DFT results

crystal  space group  theory  result
Na2TeO3 (disodium tellurite)  No. 14  Boltzmann equation in r2SCAN  r2SCAN BTE coherent share of κ_lat at room temperature 16.96 %; κ_ph anisotropy ratio (max/min, 300 K, r2SCAN-BTE) 1.10; minimum over directions of the lattice thermal conductivity κ_l at room temperature from r2SCAN Boltzmann transport 1.77 W m⁻¹ K⁻¹; mean relative spectral width of the phonon modes at room temperature from Boltzmann transport theory at the r²SCAN level 4.85 %; lattice thermal conductivity (κ_xx + κ_yy + κ_zz)/3 at room temperature in r2SCAN 1.85 W m⁻¹ K⁻¹
(100) CaNb3O6 surface  No. 71  r2SCAN  surface energy 0.83 J m⁻²